Compound & Space group & Method & Remark & Hole mass (harmonic mean over directions) [m_e] \\
\hline
TiSnSi$_{2}$O$_{8}$ & C2, No. 5 & DFT (PBEsol) & doubtful: the cells may differ in a second way, such as a distortion that only some of them made, so their differences needn't come from the stated change & 3.829 \\
Sc$_{2}$InBN$_{4}$ & P2/m, No. 10 & DFT (PBE) & - & 0.620 \\